Calculated properties

With RPBE//r²SCAN+rVV10, we obtain for the reaction O-InMe2* + H2O → O-InMe(OH)* + CH4 (co-reactant's ligand exchange; following O-H* + InMe3 → O-InMe2* + CH4; the grafted In is bonded to one O and one OH of the surface) on hydroxylated monoclinic HfO2(-111) surface bearing 2.3 terminal OH and 2.3 bridging OH per nm² (calculated in a cell of 1.31 square nanometers) (remark: r2SCAN+rVV10 missed its lab check on barriers; a higher saddle may lie on the way; a lower path may exist; the barrier may be largely the molecule's release from another site) a reaction barrier with respect to the adsorbed initial state of 1.13 eV, a saddle-point energy relative to the reactant asymptote of 0.44 eV and a reverse barrier height measured from the adsorbed product state of 1.66 eV.
With rev-vdW-DF2, we obtain for the O-transfer step from adsorbed CHCHCO to the Ir(100) surface, CHCHCO* → CHCHC* + O* a C-O bond length in the transition state (breaking bond) of 2.00 Å, a rigid-slab imaginary frequency at the first-order saddle point, given as a positive number of 346 cm^-1, a q_ads(TS), net Bader charge of -1.00 e and a ΔE_ZPE‡ for the forward reaction of -0.04 eV.
Calculations on the etch step *RuO3 + *Cl → RuO3Cl(g) (the Ru is an adatom, and takes Cl from the terrace) on Ru(10-10) with 6.5 Cl/nm² on the terrace (simulation cell with a 0.92 nm² cross-section parallel to the surface) with r²SCAN+rVV10 (remark: not checked against measurements; a higher saddle may lie on the way; r2SCAN+rVV10's magnetism here may be an artefact; the open-shell product is less sure) yield an overall energy barrier, desorption included (largest energy rise from any state to any later state) of 6.32 eV.
With PBEsol on r²SCAN geometries, we obtain for titanium diffusing by the vacancy mechanism in cubic OsAl (Pm-3m) (starting from an Ti_Os–V_Os pair, whose minimum-energy arrangement puts Ti on the Al sublattice) (remark: not checked against measurements; the host rearranges differently round the pair and the lone vacancy) a binding energy of the solute–vacancy pair (positive values mean binding) of 0.56 eV.
Calculations on Int-2 in the acidic hydrolytic breaking of the silicon–oxygen bond of SiF3–OSiH3 (cluster model for SiO2) with aqueous H3O⁺ (1 further explicit water, etchant at 1 mol/L, associative path; at this point: adduct) with ωB97M-V/SMD//B3LYP-D4 (remark: a structure keeps a stray imaginary mode) yield a Si-O Wiberg bond order (bond to the leaving group) of 0.35, an IAO-derived charge of the silicon center of 2.07 e and an IAO charge q(O) of the leaving atom of -0.82 e.
Calculations on EtOH adsorbed on fluorinated bixbyite Y2O3(111), with 9.3 F per nm² (associative (non-dissociative) adsorption at 0.52 nm⁻²) with r²SCAN+rVV10 (remark: not checked against measurements; one of several forms of this termination) yield a ΔE_ads (negative means binding) of -1.05 eV.
Calculations on a shorted capacitor of tetragonal (P4mm) PbTiO3 (001) between Ir(001) electrodes (16 cation planes thick, ending in TiO2 below and PbO above, fcc Ir strained to fit the film, abrupt single-domain model, at the top electrode) with LDA on r²SCAN+rVV10 geometries (remark: the same calculation in r2SCAN+rVV10 missed its lab check; carriers spilled into the film in r2SCAN+rVV10, so barriers and fields reflect a pinned band edge, not the interface; includes any change in the interface's bonding) yield a change in electron barrier height on polarisation reversal (pointing away from the electrode minus towards it) of -0.18 eV.
With r²SCAN, we obtain for V_Ge near the interface of SiO2 on a strain-relaxed Si0.25Ge0.75(001) substrate (z = 4.7 Å into Si0.25Ge0.75, with z = 0 at interface 2, site surrounded by 3 Ge and 1 Si nearest neighbours) (remark: one site in one model; includes a wider rearrangement of the stack; not converged with the cell's size; a broken-symmetry spin state; the same calculation in HSE06 missed its lab check) a -1/-2 trap level above the Si0.25Ge0.75 valence band edge of 0.38 eV.
Calculations on the etch step *GaF + *N + HF(g) + HF(g) → *GaF-F + *N-H + HF(g), where F is shared with Ga (HF splitting its H-F bond over GaF and N, with a second HF as the proton's relay) on 3/4-ML F-covered GaN(0001) (ML = one F per top Ga) (1.05 nm² cell, N site starting with 1.95, 1.97, 1.98 and 1.99 Å bonds to Ga) with RPBE//r²SCAN+rVV10 (remark: not checked against measurements; other bonds change too; the polar slab has an unscreened field) yield an E_rxn, isolated reactants to isolated products of 0.05 eV.
With r²SCAN on HSE06 geometries, we obtain for Sb_N in wurtzite aluminum nitride (P63mc) (charge -1, spin 1/2, about Cs symmetry, nucleus: Al with 3 N at 1.92 to 1.93 Å, 1 Sb at 2.41 Å and 2 Al at 2.61 to 2.63 Å, with the most spin) a ²⁷Al C_Q of -6.52 MHz and a Voronoi spin population of the atom of 0.289 electrons.
Calculations on gaseous YH(OiPr)2 (name: hydridodiisopropoxoyttrium) with ωB97M-V//ωB97X-D3(BJ) (remark: not checked against measurements) yield a first vertical ionization energy of 8.90 eV, an adiabatic ionisation potential (AIP) for forming the rearranged cation of 7.17 eV, an EA (vertical) of 0.18 eV, an EA_adiab of 0.46 eV and an anion vertical detachment energy of 0.63 eV.
Calculations on the etch step (*Si)SiF3 + F(g) → *Si• + SiF4(g) (F• breaking the last Si-Si back bond; once the site has reacted with 2 F2) on Si0.5Ge0.5(100) (2×1) reconstruction with one F on each atom of the dimers (Si site, starting bond distances to F/F/F/Si = 1.56/1.58/1.59/2.34 Å, 1.22 nm² cell) with rev-vdW-DF2//r²SCAN+rVV10 (remark: r2SCAN+rVV10 missed its lab check on barriers; its electronic state is in doubt; no saddle was found; one random arrangement of the alloy; semilocal DFT tends to lower or remove radicals' barriers) yield an overall energy barrier, desorption included (largest energy rise from any state to any later state) of 0.38 eV.
Calculations on the reaction O-SiMe(NMe2)2* + NH3 → O-SiMe(NH2)(NMe2)* + HNMe2 (co-reactant's ligand exchange; following O-H* + SiMe(NMe2)3 → O-SiMe(NMe2)2* + HNMe2; the grafted Si is bonded to one O of the surface) on α-cristobalite SiO2(101) with 4.9 single silanols per nm² (1.63 nm² cell) with r²SCAN+rVV10 (remark: charges from the smooth valence density) yield a Bader charge on the reacting O atom in the transition state of -1.54 e and a Bader charge on the reacting Si atom in the transition state of 2.98 e.
Calculations on the ligand transfer F* + SiBr(CH3)3 → Br* + SiF(CH3)3, which hands Br to a top Li atom (originally bonded to 5 F) on LiF(100) (1.18 nm² cell) with ωB97M-V//r²SCAN+rVV10 (remark: not checked against measurements) yield an adsorption energy E_ads prior to reaction, with negative values for exothermic adsorption of -0.32 eV, a reaction energy to the adsorbed products, referenced to the separated reactants, excluding desorption of 0.25 eV and an overall reaction energy for the lowest-energy surface structure found, separated reactants to separated products of -0.13 eV.
Calculations on gaseous Cr(C2H4)(CO)4 (name: tetracarbonyl(ethylene)chromium) with binary-encounter-Bethe (BEB) theory on G0W0 levels//ωB97X-D3(BJ) (remark: not checked against measurements) yield an electron-impact total ionization cross section (TICS) at 50 eV of 19.7 Å², an electron-impact total ionization cross section (TICS) at 70 eV of 21.7 Å², an electron-impact total ionization cross section (TICS) at 100 eV of 22.0 Å², an electron-impact total ionization cross section (TICS) at 200 eV of 18.6 Å², an electron-impact total ionization cross section (TICS) at 500 eV of 11.5 Å² and an electron-impact total ionization cross section (TICS) at 1000 eV of 7.13 Å².
With PBE0-D3(BJ)//ωB97X-D3(BJ), we obtain for the vapor-phase conversion of ReCl5 and SiH(CH3)3 into ReHCl4 and SiCl(CH3)3 by exchange of ligands (remark: not checked against measurements; strong spin-orbit coupling is left out) a molar reaction enthalpy Δ_rH at T = 298 K of -52.0 kJ mol⁻¹.
With r²SCAN, we obtain for an excess carbon atom in a-Ru70Ta30 (in one cell, at the most stable site, with nearby atoms Ru 2.05, Ru 2.11, Ru 2.13, Ru 2.16, Ta 2.35, Ru 2.36, Ta 2.49 Å away) (remark: a learned potential made the glass) a C vibrational frequency (frozen host, lowest of three modes) of 349 cm^-1, a ν_2 of C (fixed host, ν_1 ≤ ν_2 ≤ ν_3) of 463 cm^-1 and a highest of the three local vibrational mode (LVM) frequencies of C in the frozen host of 552 cm^-1.
Calculations on Ag on Zn's site next to Li on Zn's site in wurtzite ZnO (P63mc) (in its lowest form at each charge) with DD-r²SCAN (remark: not checked against measurements) yield a lowest principal value of the defect elastic dipole, q = -1, Fermi energy at the valence-band maximum (expansion positive) of -0.2 eV, an intermediate principal value of the elastic dipole tensor (positive = expansive) for charge state -1, Fermi level at the VBM of 2.0 eV and a maximum eigenvalue of the elastic dipole tensor P_ij for q = -1 and E_F = E_VBM (positive = expansive) of 5.1 eV.
Calculations on a Ga atom (bonded to 5 O; 3.60 Å from the defect) at an O vacancy (charge +2; the missing O was bonded to 2 In and 1 Ga; nearest metals Ga at 2.0 Å, In at 2.0 Å, In at 2.5 Å, In at 3.4 Å and In at 3.4 Å) in amorphous indium-gallium oxide (2:1 In:Ga) with r²SCAN (remark: such values missed their lab check; a learned potential made the glass) yield a ⁷¹Ga quadrupole coupling constant (C_Q) of 14.7 MHz and an asymmetry η_Q of the quadrupole coupling tensor of 0.74.
With RPBE//rev-vdW-DF2, we obtain for the surface step MoO2Br2* + SiCl3* → MoO2Br* + SiBrCl3* on the silicon-terminated (110) face of Mo5Si3 (remark: this method puts whole depositions too far uphill) a reaction energy with each species adsorbed separately of 0.26 eV.
With DD-PBE0 on HSE06 geometries, we obtain for W on Ga's site in InGaZnO4 (P2/m) (Ga and Zn ordered in rows, charge +2, spin 1/2, about Cs symmetry, nucleus: Ga with 4 O at 1.87 to 1.92 Å, 3.26 Å from the atom with the most spin) (remark: sensitive to the k-mesh) a C_Q(⁶⁹Ga) of -11.4 MHz and a Voronoi spin population of the atom of 0.015 electrons.
With harmonic transition-state theory on RPBE//rev-vdW-DF2, we obtain for the reaction SiH2CH3* → SiHCH3* + H* on Si/Ti-terminated C54-TiSi2(131) (axes a < b < c) a log10 k_f(200 °C) in s⁻¹ of 10.2, a log10 k_f(300 °C) in s⁻¹ of 10.8, a log10 k_f(400 °C) in s⁻¹ of 11.2 and a log10 of the backward rate constant in site⁻¹ s⁻¹ at 300 °C and unit coverages of 10.1.
Calculations on Al on Zr's site next to La on Zr's site in monoclinic ZrO2 (P21/c) (charge -1, spin 1/2, about C1 symmetry, nucleus: O with 1 O at 2.12 Å and 3 Zr at 2.13 to 2.17 Å, 2.12 Å from the atom with the most spin) with HSE06 (remark: this charge is never the stable one) yield a p contribution to the site's PAW-sphere spin magnetisation of 0.404 electrons.
Calculations on a system of two uncharged Lu atoms in free space (lowest electronic state found, relative to the separated-atom limit) with scalar-relativistic r²SCAN (remark: not checked against measurements) yield an E_int at R = 0.4 Å of 9608.7 eV, an E_int at R = 0.45 Å of 6634.9 eV, an E_int at R = 0.5 Å of 4707.4 eV, an E_int at R = 0.6 Å of 2417.1 eV, an E_int at R = 0.7 Å of 1298.3 eV and an E_int at R = 0.8 Å of 731.0 eV.
With LC-ωPBE-D3(BJ)/SMD//B3LYP-D4, we obtain for the aqueous cleavage of the Ti-O bond of Ti(OSiH3)2(OH)-OSiH3 (a cluster model of a silicate of Ti) by OH⁻ (3 further explicit waters, etchant at 1 mol/L, hydrolysis) (remark: this method missed its lab check; includes the metal's uptake of water; the metal may hold too few waters; forms with a further bridge, which can be much lower, were left out) a Gibbs energy change ΔG for forming the prereaction complex from the separated reactants at 25 °C of -25.5 kJ mol⁻¹, a free energy barrier to Ti–O bond breaking measured from the isolated reactants at 25 °C of 4.3 kJ mol⁻¹ and a ΔG of the product complex vs. separated reactants (25 °C) of -11.1 kJ mol⁻¹.
Calculations on hydrogen interstitial (H_i) in amorphous In-Zn oxide with In:Zn = 1:5 (sample #4 (150 atoms), Fermi level at the CBM, relative to ½H2) with HSE06 (relaxed in HSE06) (remark: a learned potential made the glass; the activation energy is too high, to judge by measurements) yield an E_f + E_m (lowest formation energy, long-range migration barrier), q = +1 of -0.02 eV.
With rev-vdW-DF2, we obtain for the reaction AlCl2I* → AlCl2* + I* on Al-terminated Ni2Al3(10-11) (remark: this method puts whole depositions too far uphill) a reaction energy with each species adsorbed separately of -0.02 eV.
Calculations on the recoil ejection of Cl from the surface of initially clean asymmetric-dimer Si(100)-p(2×2) with Cl added to a coverage of 8.5 × 10¹⁴ atoms/cm² (kick along the outward normal to the Cl atom, which has 1 Cl-Si bond to the surface and is outermost, 1.18 nm² cell at 0 K, one trajectory after a recoil of 4.509 eV, the departing fragment being the kicked atoms with any ligands that hung on them, less any that have broken away) with r²SCAN molecular dynamics (remark: may be off, as the trajectory didn't conserve energy well) yield a magnetic moment within the departing fragment's atomic spheres at 306.46 fs of 0.12 μ_B.
With HSE06 on r²SCAN+rVV10 geometries, we obtain for Zr_Al at the 180° (21-30) domain wall in wurtzite AlN (IDB*-type boundary kinked every 2½ cells, advancing by displacement of its kinks, defect in the +1 charge state, 123 Å² of wall per defect) (remark: not checked against measurements) a barrier to domain-wall motion in the defect-free reference, same wall area of 1.497 eV.
With binary-encounter-Bethe (BEB) theory on G0W0 levels//ωB97X-D3(BJ), we obtain for gaseous GeH3(OMe) (name: methoxygermane) (remark: not checked against measurements) a Maxwellian-averaged ionization rate coefficient at an electron temperature of 2 eV of 1.6e-16 m³/s, a Maxwellian-averaged ionization rate coefficient at an electron temperature of 3 eV of 1.5e-15 m³/s, a Maxwellian-averaged ionization rate coefficient at an electron temperature of 5 eV of 1.1e-14 m³/s and a Maxwellian-averaged ionization rate coefficient at an electron temperature of 10 eV of 6.3e-14 m³/s.
With HSE06, we obtain for Si on Al's site in Al4Sb3As (P-43m) (an ordered alloy, with the pure elements as reservoirs) (remark: not checked against measurements) a ΔH_f (E_F = E_VBM + E_g/2) of 1.27 eV, a stable charge state q at midgap E_F of 1 e and a formation energy E_f of the defect with charge +1 for a Fermi level at the top of the valence band of 0.56 eV.
Calculations on an In atom (bonded to 5 O at 2.15 to 2.32 Å and 1 N at 2.27 Å; bonded to the added N; 1.1 Å into the amorphous InGaZnO4 from the interface) at an O vacancy with added N (charge +1; 0.1 Å into the amorphous InGaZnO4 from the interface) in a stack of amorphous Al2O3 on amorphous InGaZnO4 with r²SCAN ΔSCF on HSE06 geometries (remark: atoms' shifts narrowly missed their lab check; one small model of the interface; includes a wider rearrangement of the stack) yield an In 3d binding energy shift relative to the average inside the defect-free amorphous InGaZnO4 of 0.04 eV.